First-principles data

compound & case & functional & remark & result \\
\hline
gaseous Hf(vinyl)4 & name: tetravinylhafnium & B2GP-PLYP-D3(BJ)//ωB97X-D3(BJ) & not checked against measurements & vertical ionization potential 9.26 eV; adiabatic ionisation potential (AIP) for forming the rearranged cation 5.62 eV; adiabatic electron affinity (AEA) 0.32 eV; VDE (anion) 0.57 eV \\
gaseous Co(OMe)2 & name: dimethoxocobalt & ωB97M-V//ωB97X-D3(BJ) & not checked against measurements & vertical ionization potential 8.96 eV; adiabatic ionization energy 8.69 eV; EA_v 0.84 eV; adiabatic electron affinity (AEA) 1.22 eV; VDE (anion) 1.64 eV \\
gaseous GaCl2(NEtMe) & name: dichloro(ethylmethylamido)gallium & ωB97M-V//ωB97X-D3(BJ) & - & vertical ionization potential 8.71 eV \\
gaseous Ru(PH3) & name: (phosphine)ruthenium & PBE0-D3(BJ)//ωB97X-D3(BJ) & not checked against measurements; a species has a lower, rearranged form & vertical ionization potential 6.31 eV; adiabatic ionization energy 6.14 eV; EA_v 0.60 eV \\
gaseous HfCl2(OMe) & name: dichloro(methoxo)hafnium & r2SCAN-D4//ωB97X-D3(BJ) & not checked against measurements & vertical ionization potential 7.46 eV; adiabatic ionization energy 7.13 eV; EA_v 0.73 eV; adiabatic electron affinity (AEA) 0.75 eV; VDE (anion) 0.85 eV \\
gaseous Si(CF3)4 & name: tetrakis(trifluoromethyl)silane & PBE0-D3(BJ)//ωB97X-D3(BJ) & not checked against measurements & vertical ionization potential 12.38 eV; VDE (anion) 3.31 eV \\
gaseous AlF(OH)2 & name: fluorodihydroxoaluminium & ωB97M-V//ωB97X-D3(BJ) & not checked against measurements & vertical ionization potential 12.24 eV; adiabatic ionization energy 11.41 eV; adiabatic electron affinity (AEA) 0.19 eV; VDE (anion) 1.19 eV \\
gaseous CHCl2Br & name: bromodichloromethane & r2SCAN-D4//ωB97X-D3(BJ) & this method's mean absolute error is over its lab check's limit & vertical ionization potential 10.38 eV \\
gaseous BEt2 & name: diethylboron & CCSD(T)//ωB97X-D3(BJ) & not checked against measurements & vertical ionization potential 7.11 eV; EA_v 0.21 eV; adiabatic electron affinity (AEA) 0.37 eV; VDE (anion) 0.54 eV \\
gaseous CrMe2 & name: dimethylchromium & B2GP-PLYP-D3(BJ)//ωB97X-D3(BJ) & not checked against measurements & vertical ionization potential 7.98 eV; adiabatic ionisation potential (AIP) for forming the rearranged cation 6.14 eV; EA_v 0.23 eV; adiabatic electron affinity (AEA) 0.95 eV; VDE (anion) 1.44 eV \\
gaseous YI3 & name: yttrium triiodide & CCSD(T)//ωB97X-D3(BJ) & not checked against measurements & vertical ionization potential 9.58 eV; adiabatic ionization energy 9.11 eV; adiabatic electron affinity (AEA) 1.87 eV \\
gaseous HfBr4 & name: hafnium tetrabromide & ωB97M-V//ωB97X-D3(BJ) & not checked against measurements & vertical ionization potential 10.88 eV; adiabatic ionization energy 10.46 eV; EA_v 0.95 eV; adiabatic electron affinity (AEA) 1.38 eV; VDE (anion) 2.27 eV \\
gaseous SOCl & name: chlorooxosulfur & B2GP-PLYP-D3(BJ)//ωB97X-D3(BJ) & not checked against measurements & vertical ionization potential 9.65 eV; adiabatic ionization energy 9.51 eV; EA_v 1.42 eV \\
gaseous ZnMe(CF3) & name: methyl(trifluoromethyl)zinc & PBE0-D3(BJ)//ωB97X-D3(BJ) & - & vertical ionization potential 10.19 eV \\
gaseous MnH2 & name: manganese dihydride & B2GP-PLYP-D3(BJ)//ωB97X-D3(BJ) & not checked against measurements & vertical ionization potential 9.69 eV; adiabatic ionisation potential (AIP) for forming the rearranged cation 8.26 eV \\
gaseous GaI & name: gallium monoiodide & ωB97M-V//ωB97X-D3(BJ) & - & vertical ionization potential 9.01 eV \\
gaseous InH3(C2H4) & name: (ethylene)trihydridoindium & CCSD(T)//ωB97X-D3(BJ) & not checked against measurements & vertical ionization potential 10.03 eV; adiabatic ionisation potential (AIP) for forming the rearranged cation 7.60 eV; adiabatic electron affinity (AEA) 0.45 eV; VDE (anion) 1.63 eV \\
gaseous Hacnac & name: 4-methylamino-3-penten-2-one & B2GP-PLYP-D3(BJ)//ωB97X-D3(BJ) & - & vertical ionization potential 7.89 eV; adiabatic ionization energy 7.65 eV \\
gaseous BMe2(OtBu) & name: (tert-butoxy)dimethylborane & ωB97M-V//ωB97X-D3(BJ) & not checked against measurements & vertical ionization potential 9.88 eV; adiabatic ionization energy 9.15 eV \\
gaseous GeCl2(NEt2) & name: dichloro(diethylamido)germanium & r2SCAN-D4//ωB97X-D3(BJ) & not checked against measurements & vertical ionization potential 7.90 eV; EA_v 1.92 eV; adiabatic electron affinity (AEA) 2.83 eV; VDE (anion) 3.46 eV \\
gaseous nOctSH & name: 1-octanethiol & ωB97M-V//ωB97X-D3(BJ) & - & vertical ionization potential 9.08 eV; adiabatic ionization energy 8.68 eV \\
gaseous AlCl2(OSiH3) & name: dichloro(siloxo)aluminium & B2GP-PLYP-D3(BJ)//ωB97X-D3(BJ) & not checked against measurements & vertical ionization potential 11.55 eV; adiabatic ionization energy 10.72 eV; adiabatic electron affinity (AEA) 1.09 eV; VDE (anion) 2.50 eV \\
gaseous MoCl2(CO) & name: carbonyldichloromolybdenum & ωB97M-V//ωB97X-D3(BJ) & not checked against measurements; a ground state's spin is unsure & vertical ionization potential 8.76 eV; adiabatic ionization energy 8.17 eV; EA_v 2.11 eV; adiabatic electron affinity (AEA) 2.39 eV \\
gaseous SiFCl & name: chlorofluorosilylene & ωB97M-V//ωB97X-D3(BJ) & - & vertical ionization potential 10.53 eV; adiabatic ionization energy 10.12 eV; adiabatic electron affinity (AEA) 0.66 eV \\